Calculations on Mn3K2Br2Cl6 (R-3m) with HSE06 yield a sizes of the largest moments within atomic spheres (Mn) of 4.50 μB.
Calculations on MgFe3P3O12 (P1) with HSE06 yield a sizes of the largest moments within atomic spheres (Fe) of 3.85 μB and a sizes of the largest moments within atomic spheres (O) of 0.14 μB.
Calculations on Nb2CeCsO7 (P4/mmm) with HSE06 yield a sizes of the largest moments within atomic spheres (Ce) of 0.96 μB.
Calculations on NiZn2K3F9 (P-3m1) with HSE06 yield a sizes of the largest moments within atomic spheres (Ni) of 1.76 μB.
Calculations on Ag5MnCl8 (I-4) with HSE06 yield a sizes of the largest moments within atomic spheres (Mn) of 4.46 μB and a sizes of the largest moments within atomic spheres (Ag) of 0.11 μB.
Calculations on TaMgBa2O6 (Fm-3m) with HSE06 yield a sizes of the largest moments within atomic spheres (O) of 0.18 μB.
Calculations on ULuBa2O6 (Fm-3m) with HSE06 yield a sizes of the largest moments within atomic spheres (U) of 0.87 μB.
Calculations on NaTaVO5 (C2/c) with HSE06 yield a sizes of the largest moments within atomic spheres (V) of 0.72 μB.
Calculations on Ra2MnF6 (P-3m1) with HSE06 yield a sizes of the largest moments within atomic spheres (Mn) of 4.26 μB.
Calculations on LaFr2F6 (P-62m) with HSE06 yield a sizes of the largest moments within atomic spheres (F) of 0.22 μB.
Calculations on Fe2KBr8 (C2/m) with HSE06 yield a sizes of the largest moments within atomic spheres (Fe) of 3.87 μB and a sizes of the largest moments within atomic spheres (Br) of 0.16 μB.
With HSE06, we obtain for TiBO3 (titanium borate) (C2/c) a sizes of the largest moments within atomic spheres (Ti) of 0.74 μB.
Calculations on U3SrBa4O12 (C2) with HSE06 yield a sizes of the largest moments within atomic spheres (U) of 1.56 μB.
Calculations on MgAgNa2F6 (P21/c) with HSE06 yield a sizes of the largest moments within atomic spheres (Ag) of 0.64 μB.
With HSE06, we obtain for Hg2V3Cl8 (C2/m) a sizes of the largest moments within atomic spheres (V) of 2.17 μB.
Calculations on Ni2Mn3SbP6O24 (P1) with HSE06 yield a sizes of the largest moments within atomic spheres (Mn) of 3.31 μB and a sizes of the largest moments within atomic spheres (Ni) of 1.77 μB.
With HSE06, we obtain for MnIrBr6 (P-31m) a sizes of the largest moments within atomic spheres (Mn) of 4.42 μB and a sizes of the largest moments within atomic spheres (Ir) of 0.46 μB.
Calculations on WO5P (P212121) with HSE06 yield a sizes of the largest moments within atomic spheres (W) of 0.38 μB.
Calculations on FeCrF6 (R-3) with HSE06 yield a sizes of the largest moments within atomic spheres (Fe) of 4.14 μB and a sizes of the largest moments within atomic spheres (Cr) of 2.40 μB.
Calculations on NbCs6F12 (R-3) with HSE06 yield a sizes of the largest moments within atomic spheres (F) of 0.15 μB.
With HSE06, we obtain for Rb3WI2F6 (C2/m) a sizes of the largest moments within atomic spheres (W) of 0.44 μB.
With HSE06, we obtain for V3Tl2KF12 (R-3m) a sizes of the largest moments within atomic spheres (V) of 1.52 μB.
Calculations on Sr4CuRh2O9 (C2) with HSE06 yield a sizes of the largest moments within atomic spheres (Cu) of 0.69 μB, a sizes of the largest moments within atomic spheres (Rh) of 0.62 μB and a sizes of the largest moments within atomic spheres (O) of 0.21 μB.
Calculations on FeMgFrF6 (Imma) with HSE06 yield a sizes of the largest moments within atomic spheres (Fe) of 4.11 μB.
With HSE06, we obtain for Sr2CrNbO6 (C2/m) a sizes of the largest moments within atomic spheres (Cr) of 2.41 μB.
With HSE06, we obtain for NiLaO3 (I4/mcm) a sizes of the largest moments within atomic spheres (Ni) of 1.18 μB.
Calculations on MoSrTlF6 (P-31c) with HSE06 yield a sizes of the largest moments within atomic spheres (Mo) of 1.76 μB.
Calculations on UCs3F8 (P63mc) with HSE06 yield a sizes of the largest moments within atomic spheres (U) of 0.86 μB.
With HSE06, we obtain for ZnMoF5 (P21/c) a sizes of the largest moments within atomic spheres (Mo) of 1.71 μB.
Calculations on MnKO2 (P21/m) with HSE06 yield a sizes of the largest moments within atomic spheres (Mn) of 3.29 μB.
Calculations on CsNiC2O6 (C2/c) with HSE06 yield a sizes of the largest moments within atomic spheres (Ni) of 1.66 μB.
With HSE06, we obtain for Ba2Ir3O9 (I23) a sizes of the largest moments within atomic spheres (Ir) of 0.72 μB and a sizes of the largest moments within atomic spheres (O) of 0.18 μB.